Simulation summary

Task: estimate the r2SCAN + a Boltzmann size-effect model result for gamma-TiAl (P4/mmm) ((110) top surface, current in that plane and perpendicular to [1-10], single crystal with fully diffuse surfaces) (remark: not checked against measurements; its bulk resistivity comes from a calculation that missed its lab check).
Answer: thin-film resistivity at 295 K and 5 nm thickness 34.2 μΩ·cm, thin-film resistivity at 295 K and 10 nm thickness 29.1 μΩ·cm and thin-film resistivity at 295 K and 20 nm thickness 26.5 μΩ·cm

Q: What does r2SCAN + a Boltzmann size-effect model give for Be2 Ta3 (P4/mbm) (single-crystalline, (101) top surface, in-plane current with I ⟂ [010], specularity parameter p = 0 at all surfaces) (remark: not checked against measurements; its bulk resistivity comes from a calculation that missed its lab check; the phonons aren't converged)?
A: The thin-film resistivity at 295 K and 5 nm thickness is 47.0 μΩ·cm, the thin-film resistivity at 295 K and 10 nm thickness is 40.6 μΩ·cm and the thin-film resistivity at 295 K and 20 nm thickness is 37.5 μΩ·cm.

Task: estimate the r2SCAN + a Boltzmann size-effect model result for hcp Ca (P6₃/mmc) (single-crystalline, (112̄0) top surface, in-plane current with I ⟂ [0001], specularity parameter p = 0 at all surfaces).
Answer: thin-film resistivity at 295 K and 5 nm thickness 27.8 μΩ·cm, thin-film resistivity at 295 K and 10 nm thickness 19.0 μΩ·cm and thin-film resistivity at 295 K and 20 nm thickness 14.0 μΩ·cm

Task: estimate the r2SCAN + a Boltzmann size-effect model result for Lu1 Pd2 Si2 (I4/mmm) (single-crystalline, (111) top surface, in-plane current with I ⟂ [11̄0], specularity parameter p = 0 at all surfaces) (remark: not checked against measurements; its bulk resistivity comes from a calculation that missed its lab check).
Answer: thin-film resistivity at 295 K and 5 nm thickness 16.2 μΩ·cm, thin-film resistivity at 295 K and 10 nm thickness 13.3 μΩ·cm and thin-film resistivity at 295 K and 20 nm thickness 11.8 μΩ·cm

Q: What does r2SCAN + a Boltzmann size-effect model give for purple plague (AuAl₂) (single-crystalline, (111) top surface, in-plane current with I ⟂ [101̄], specularity parameter p = 0 at all surfaces) (remark: not checked against measurements; its bulk resistivity comes from a calculation that missed its lab check)?
A: The thin-film resistivity at 295 K and 5 nm thickness is 17.8 μΩ·cm, the thin-film resistivity at 295 K and 10 nm thickness is 11.8 μΩ·cm and the thin-film resistivity at 295 K and 20 nm thickness is 8.71 μΩ·cm.

Task: estimate the r2SCAN + a Boltzmann size-effect model result for Cu2 Si2 Sr1 (I4/mmm) (single-crystalline, (100) top surface, in-plane current with I ⟂ [010], specularity parameter p = 0 at all surfaces) (remark: not checked against measurements; its bulk resistivity comes from a calculation that missed its lab check).
Answer: thin-film resistivity at 295 K and 5 nm thickness 15.6 μΩ·cm, thin-film resistivity at 295 K and 10 nm thickness 11.9 μΩ·cm and thin-film resistivity at 295 K and 20 nm thickness 9.77 μΩ·cm

Task: estimate the r2SCAN with spin–orbit coupling + a Boltzmann size-effect model result for D022 TaNi3 (I4/mmm) (averaged over orientations, single crystal with fully diffuse surfaces) (remark: not checked against measurements; its bulk resistivity comes from a calculation that missed its lab check).
Answer: thin-film resistivity at 295 K and 5 nm thickness 22.7 μΩ·cm, thin-film resistivity at 295 K and 10 nm thickness 16.5 μΩ·cm, thin-film resistivity at 295 K and 20 nm thickness 13.1 μΩ·cm and thin-film resistivity at 295 K and 50 nm thickness 11.0 μΩ·cm

Task: estimate the r2SCAN + a Boltzmann size-effect model result for CaCu5-type YCu₅ (P6/mmm) (single-crystalline, (101̄0) top surface, in-plane current with I ⟂ [0001], specularity parameter p = 0 at all surfaces) (remark: not checked against measurements; its bulk resistivity comes from a calculation that missed its lab check).
Answer: thin-film resistivity at 295 K and 5 nm thickness 19.3 μΩ·cm, thin-film resistivity at 295 K and 10 nm thickness 16.2 μΩ·cm and thin-film resistivity at 295 K and 20 nm thickness 14.2 μΩ·cm

Task: estimate the r2SCAN with spin–orbit coupling + a Boltzmann size-effect model result for face-centered cubic Rh (grain-boundary-free, perfectly rough surfaces (p = 0), orientationally averaged).
Answer: thin-film resistivity at 295 K and 5 nm thickness 7.98 μΩ·cm, thin-film resistivity at 295 K and 10 nm thickness 6.37 μΩ·cm, thin-film resistivity at 295 K and 20 nm thickness 5.54 μΩ·cm and thin-film resistivity at 295 K and 50 nm thickness 5.07 μΩ·cm

Q: What does PBEsol + a Boltzmann size-effect model give for NbRh (Pmma) ((100) top surface, current along [010], single crystal with fully diffuse surfaces) (remark: not checked against measurements; its bulk resistivity comes from a calculation that missed its lab check; the lattice has imaginary phonons at 295 K in one or more functionals)?
A: The thin-film resistivity at 295 K and 5 nm thickness is 35.8 μΩ·cm, the thin-film resistivity at 295 K and 10 nm thickness is 33.5 μΩ·cm and the thin-film resistivity at 295 K and 20 nm thickness is 32.4 μΩ·cm.

Q: What does r2SCAN + a Boltzmann size-effect model give for α-Pt₂Si (monocrystalline with (001) top facet, current flow along [100], zero surface specularity) (remark: not checked against measurements; its bulk resistivity comes from a calculation that missed its lab check)?
A: The thin-film resistivity at 295 K and 5 nm thickness is 30.3 μΩ·cm, the thin-film resistivity at 295 K and 10 nm thickness is 17.6 μΩ·cm and the thin-film resistivity at 295 K and 20 nm thickness is 10.9 μΩ·cm.

Task: estimate the r2SCAN + a Boltzmann size-effect model result for half-Heusler MgNiBi (F4̄3m) (monocrystalline with (110) top facet, current flow along [11̄0], zero surface specularity) (remark: not checked against measurements; its bulk resistivity comes from a calculation that missed its lab check).
Answer: thin-film resistivity at 295 K and 5 nm thickness 18.5 μΩ·cm, thin-film resistivity at 295 K and 10 nm thickness 14.5 μΩ·cm and thin-film resistivity at 295 K and 20 nm thickness 12.2 μΩ·cm

Task: estimate the r2SCAN + a Boltzmann size-effect model result for orthorhombic Ni₂Si (single-crystalline, (110) top surface, in-plane current with I ⟂ [11̄0], specularity parameter p = 0 at all surfaces) (remark: not checked against measurements; its bulk resistivity comes from a calculation that missed its lab check).
Answer: thin-film resistivity at 295 K and 5 nm thickness 32.7 μΩ·cm, thin-film resistivity at 295 K and 10 nm thickness 26.4 μΩ·cm and thin-film resistivity at 295 K and 20 nm thickness 23.2 μΩ·cm

Q: What does r2SCAN + a Boltzmann size-effect model give for V3B4 (Immm) ((111) top surface, current in that plane and perpendicular to [1-10], single crystal with fully diffuse surfaces) (remark: not checked against measurements; its bulk resistivity comes from a calculation that missed its lab check)?
A: The thin-film resistivity at 295 K and 5 nm thickness is 19.4 μΩ·cm, the thin-film resistivity at 295 K and 10 nm thickness is 15.1 μΩ·cm and the thin-film resistivity at 295 K and 20 nm thickness is 12.7 μΩ·cm.

Task: estimate the r2SCAN + a Boltzmann size-effect model result for Au2 Si2 Y1 (I4/mmm) (single-crystalline, (101) top surface, in-plane current with I ⟂ [010], specularity parameter p = 0 at all surfaces) (remark: not checked against measurements; its bulk resistivity comes from a calculation that missed its lab check).
Answer: thin-film resistivity at 295 K and 5 nm thickness 32.4 μΩ·cm, thin-film resistivity at 295 K and 10 nm thickness 25.3 μΩ·cm and thin-film resistivity at 295 K and 20 nm thickness 21.5 μΩ·cm

Q: What does r2SCAN + a Boltzmann size-effect model give for PtCd (P4/mmm) ((101) top surface, current along [010], single crystal with fully diffuse surfaces) (remark: not checked against measurements; its bulk resistivity comes from a calculation that missed its lab check)?
A: The thin-film resistivity at 295 K and 5 nm thickness is 15.6 μΩ·cm, the thin-film resistivity at 295 K and 10 nm thickness is 10.8 μΩ·cm and the thin-film resistivity at 295 K and 20 nm thickness is 7.90 μΩ·cm.

Task: estimate the r2SCAN + a Boltzmann size-effect model result for Pd2 Ta1 (Immm) (monocrystalline with (001) top facet, current flow along [100], zero surface specularity) (remark: not checked against measurements; its bulk resistivity comes from a calculation that missed its lab check).
Answer: thin-film resistivity at 295 K and 5 nm thickness 16.7 μΩ·cm, thin-film resistivity at 295 K and 10 nm thickness 14.9 μΩ·cm and thin-film resistivity at 295 K and 20 nm thickness 13.9 μΩ·cm

Q: What does r2SCAN + a Boltzmann size-effect model give for Al3 Ir1 (P6₃/mmc) (grain-boundary-free, perfectly rough surfaces (p = 0), orientationally averaged) (remark: not checked against measurements; its bulk resistivity comes from a calculation that missed its lab check; the lattice has imaginary phonons at 295 K in one or more functionals)?
A: The thin-film resistivity at 295 K and 5 nm thickness is 64.4 μΩ·cm, the thin-film resistivity at 295 K and 10 nm thickness is 47.5 μΩ·cm, the thin-film resistivity at 295 K and 20 nm thickness is 37.4 μΩ·cm and the thin-film resistivity at 295 K and 50 nm thickness is 30.6 μΩ·cm.

Q: What does r2SCAN + a Boltzmann size-effect model give for Al5 Ni2 Zr1 (I4/mmm) (single-crystalline, (001) top surface, in-plane current with I ⟂ [100], specularity parameter p = 0 at all surfaces) (remark: not checked against measurements; its bulk resistivity comes from a calculation that missed its lab check)?
A: The thin-film resistivity at 295 K and 5 nm thickness is 21.5 μΩ·cm, the thin-film resistivity at 295 K and 10 nm thickness is 16.5 μΩ·cm and the thin-film resistivity at 295 K and 20 nm thickness is 13.7 μΩ·cm.

Task: estimate the r2SCAN with spin–orbit coupling + a Boltzmann size-effect model result for RhTe (P63/mmc) (averaged over orientations, single crystal with fully diffuse surfaces) (remark: not checked against measurements; its bulk resistivity comes from a calculation that missed its lab check).
Answer: thin-film resistivity at 295 K and 5 nm thickness 39.6 μΩ·cm, thin-film resistivity at 295 K and 10 nm thickness 33.7 μΩ·cm, thin-film resistivity at 295 K and 20 nm thickness 30.8 μΩ·cm and thin-film resistivity at 295 K and 50 nm thickness 29.2 μΩ·cm

Q: What does r2SCAN + a Boltzmann size-effect model give for 9R Li (R3̄m) (monocrystalline with (101̄1) top facet, current flow along [1̄21̄0], zero surface specularity)?
A: The thin-film resistivity at 295 K and 5 nm thickness is 16.6 μΩ·cm, the thin-film resistivity at 295 K and 10 nm thickness is 13.2 μΩ·cm and the thin-film resistivity at 295 K and 20 nm thickness is 11.3 μΩ·cm.

Task: estimate the r2SCAN + a Boltzmann size-effect model result for Cu3Au-type ZrIr₃ (monocrystalline with (001) top facet, current flow along [100], zero surface specularity) (remark: not checked against measurements; its bulk resistivity comes from a calculation that missed its lab check).
Answer: thin-film resistivity at 295 K and 5 nm thickness 17.8 μΩ·cm, thin-film resistivity at 295 K and 10 nm thickness 13.6 μΩ·cm and thin-film resistivity at 295 K and 20 nm thickness 11.4 μΩ·cm

Q: What does r2SCAN + a Boltzmann size-effect model give for Al8 Mo3 (C2/m) (single-crystalline, (111) top surface, in-plane current with I ⟂ [11̄0], specularity parameter p = 0 at all surfaces) (remark: not checked against measurements; its bulk resistivity comes from a calculation that missed its lab check; it has a gap in HSE06, so may be no metal)?
A: The thin-film resistivity at 295 K and 5 nm thickness is 583 μΩ·cm, the thin-film resistivity at 295 K and 10 nm thickness is 423 μΩ·cm and the thin-film resistivity at 295 K and 20 nm thickness is 328 μΩ·cm.

Task: estimate the r2SCAN + a Boltzmann size-effect model result for Pd5 Sr1 (P6/mmm) (grain-boundary-free, perfectly rough surfaces (p = 0), orientationally averaged) (remark: not checked against measurements; its bulk resistivity comes from a calculation that missed its lab check).
Answer: thin-film resistivity at 295 K and 5 nm thickness 32.3 μΩ·cm, thin-film resistivity at 295 K and 10 nm thickness 26.4 μΩ·cm, thin-film resistivity at 295 K and 20 nm thickness 23.2 μΩ·cm and thin-film resistivity at 295 K and 50 nm thickness 21.4 μΩ·cm

Q: What does r2SCAN + a Boltzmann size-effect model give for V₂AlC MAX phase (monocrystalline with (0001) top facet, current flow along [112̄0], zero surface specularity) (remark: not checked against measurements; its bulk resistivity comes from a calculation that missed its lab check)?
A: The thin-film resistivity at 295 K and 5 nm thickness is 17.9 μΩ·cm, the thin-film resistivity at 295 K and 10 nm thickness is 15.8 μΩ·cm and the thin-film resistivity at 295 K and 20 nm thickness is 14.8 μΩ·cm.

Task: estimate the r2SCAN + a Boltzmann size-effect model result for D022 TaPd3 (I4/mmm) (averaged over orientations, single crystal with fully diffuse surfaces) (remark: not checked against measurements; its bulk resistivity comes from a calculation that missed its lab check).
Answer: thin-film resistivity at 295 K and 5 nm thickness 24.3 μΩ·cm, thin-film resistivity at 295 K and 10 nm thickness 17.5 μΩ·cm, thin-film resistivity at 295 K and 20 nm thickness 13.7 μΩ·cm and thin-film resistivity at 295 K and 50 nm thickness 11.3 μΩ·cm

Q: What does r2SCAN + a Boltzmann size-effect model give for delta-Ni₃Sb (top surface (101), transport within that plane at right angles to [010], monocrystalline, completely diffuse boundary scattering, cell chosen with a < b) (remark: not checked against measurements; its bulk resistivity comes from a calculation that missed its lab check)?
A: The thin-film resistivity at 295 K and 5 nm thickness is 19.3 μΩ·cm, the thin-film resistivity at 295 K and 10 nm thickness is 14.7 μΩ·cm and the thin-film resistivity at 295 K and 20 nm thickness is 12.3 μΩ·cm.

Q: What does r2SCAN + a Boltzmann size-effect model give for alpha-Rh₂As (single-crystalline, (110) top surface, in-plane current with I ⟂ [11̄0], specularity parameter p = 0 at all surfaces) (remark: not checked against measurements; its bulk resistivity comes from a calculation that missed its lab check)?
A: The thin-film resistivity at 295 K and 5 nm thickness is 12.2 μΩ·cm, the thin-film resistivity at 295 K and 10 nm thickness is 8.76 μΩ·cm and the thin-film resistivity at 295 K and 20 nm thickness is 6.75 μΩ·cm.

Task: estimate the RPBE + a Boltzmann size-effect model result for FeB-type TiSi (Pnma) (grain-boundary-free, perfectly rough surfaces (p = 0), orientationally averaged) (remark: not checked against measurements; its bulk resistivity comes from a calculation that missed its lab check).
Answer: thin-film resistivity at 295 K and 5 nm thickness 50.8 μΩ·cm, thin-film resistivity at 295 K and 10 nm thickness 37.2 μΩ·cm, thin-film resistivity at 295 K and 20 nm thickness 29.7 μΩ·cm and thin-film resistivity at 295 K and 50 nm thickness 25.0 μΩ·cm

Task: estimate the r2SCAN + a Boltzmann size-effect model result for ScCu2 (I4/mmm) ((101) top surface, current along [010], single crystal with fully diffuse surfaces) (remark: not checked against measurements; its bulk resistivity comes from a calculation that missed its lab check).
Answer: thin-film resistivity at 295 K and 5 nm thickness 21.3 μΩ·cm, thin-film resistivity at 295 K and 10 nm thickness 16.6 μΩ·cm and thin-film resistivity at 295 K and 20 nm thickness 14.1 μΩ·cm

Task: estimate the r2SCAN + a Boltzmann size-effect model result for Ni3 Sn1 (Pmmn) (top-surface normal (001), J ∥ [100], single crystal, p = 0, b > a setting) (remark: not checked against measurements; its bulk resistivity comes from a calculation that missed its lab check).
Answer: thin-film resistivity at 295 K and 5 nm thickness 12.7 μΩ·cm, thin-film resistivity at 295 K and 10 nm thickness 10.0 μΩ·cm and thin-film resistivity at 295 K and 20 nm thickness 8.46 μΩ·cm

Q: What does r2SCAN + a Boltzmann size-effect model give for CrB-type NbB (Cmcm) (single-crystalline, (110) top surface, in-plane current with I ⟂ [001], specularity parameter p = 0 at all surfaces) (remark: not checked against measurements; its bulk resistivity comes from a calculation that missed its lab check)?
A: The thin-film resistivity at 295 K and 5 nm thickness is 20.8 μΩ·cm, the thin-film resistivity at 295 K and 10 nm thickness is 15.2 μΩ·cm and the thin-film resistivity at 295 K and 20 nm thickness is 12.1 μΩ·cm.